Calculations on Ta in place of one Ti atom 4.5 Å below the Si-terminated C49-TiSi2(021) surface (axes a < c < b) with RPBE on rescaled rev-vdW-DF2 geometries (remark: the same calculation in rev-vdW-DF2 missed its lab check on pure metals; the real surface would probably be partly covered by its own adatoms) yield a substitution energy (Ta taken from solid Ta, Ti returned to solid Ti) of 0.53 eV.

With r2SCAN+rVV10 on rescaled rev-vdW-DF2 geometries, we obtain for a single Nb-for-Ni substitution 2.1 Å under the mixed Al–Ni termination of NiAl(110) (remark: the same calculation in rev-vdW-DF2 missed its lab check on pure metals) a substitution energy (Nb taken from solid Nb, Ni returned to ferromagnetic solid Ni) of 2.40 eV and a segregation energy (from the like site 4.2 Å deep, negative if this site is favored) of -0.08 eV.

Calculations on one Sc atom filling a single Mo vacancy 0.6 Å beneath the Si-terminated (110) facet of Mo₃Si with r2SCAN+rVV10 on rescaled rev-vdW-DF2 geometries (remark: the same calculation in rev-vdW-DF2 missed its lab check on pure metals) yield a substitution energy (Sc taken from solid Sc, Mo returned to solid Mo) of -1.40 eV and a segregation energy (from the like site 4.1 Å deep, negative if this site is favored) of -1.41 eV.

With rev-vdW-DF2, we obtain for TiN(100) with one N at 4.3 Å depth replaced by Nb (off-site relaxation of Nb) (remark: this method missed its lab check on pure metals) a substitution energy (Nb taken from solid Nb, N returned to gaseous NH3 minus 3/2 H2) of 10.80 eV.

Calculations on Sn-doped Ru(101̄1) (one substitutional dopant, site 4.4 Å below the surface) with rev-vdW-DF2 (remark: this method missed its lab check on pure metals) yield a substitution energy (Sn taken from solid α-Sn, Ru returned to solid Ru) of 0.78 eV.

With BEEF-vdW on rescaled rev-vdW-DF2 geometries, we obtain for substitutional Nb at the Al site 2.1 Å below the Al/Co-terminated CoAl(110) surface (remark: the same calculation in rev-vdW-DF2 missed its lab check on pure metals) a substitution energy (Nb taken from solid Nb, Al returned to solid Al) of 0.57 eV and a segregation energy (from the like site 4.1 Å deep, negative if this site is favored) of -0.42 eV.

With RPBE on rescaled rev-vdW-DF2 geometries, we obtain for one Zr atom filling a single Ta vacancy 0.8 Å beneath the Si-terminated (101̄2) facet of TaSi₂ (remark: the same calculation in rev-vdW-DF2 missed its lab check on pure metals) a substitution energy (Zr taken from solid Zr, Ta returned to solid Ta) of -0.43 eV and a segregation energy (from the like site 4.2 Å deep, negative if this site is favored) of -0.39 eV.

Calculations on a single In-for-Ti substitution 0.2 Å under the mixed Si–Ti termination of Ti₅Si₃(0001) with RPBE on rescaled rev-vdW-DF2 geometries (remark: the same calculation in rev-vdW-DF2 missed its lab check on pure metals) yield a substitution energy (In taken from gaseous InH3 minus 3/2 H2, Ti returned to solid Ti) of -1.38 eV and a segregation energy (from the like site 5.1 Å deep, negative if this site is favored) of -1.59 eV.

With DFT (r2SCAN), we obtain for Zn on Ta's site in amorphous Ru50Ta50 (mean over sites) (remark: not checked against measurements; a learned potential made the glass; only 2 sites gave a value) a substitution energy (against bulk Zn and bulk Ta) of 0.59 eV.

With RPBE on rescaled rev-vdW-DF2 geometries, we obtain for one Mg atom filling a single Si vacancy 0.4 Å beneath the Sc-terminated (010) facet of ScSi (in the c < a < b setting) (remark: the same calculation in rev-vdW-DF2 missed its lab check on pure metals) a substitution energy (Mg taken from solid Mg, Si returned to solid Si) of 1.72 eV and a segregation energy (from the like site 5.4 Å deep, negative if this site is favored) of -0.57 eV.

Calculations on substitutional Ag at the Si site 3.4 Å below the Si/Ti-terminated TiSi(210) surface (b < c < a setting) with RPBE on rescaled rev-vdW-DF2 geometries (remark: the same calculation in rev-vdW-DF2 missed its lab check on pure metals) yield a substitution energy (Ag taken from solid Ag, Si returned to solid Si) of 2.57 eV and a segregation energy (from the like site 5.0 Å deep, negative if this site is favored) of 0.11 eV.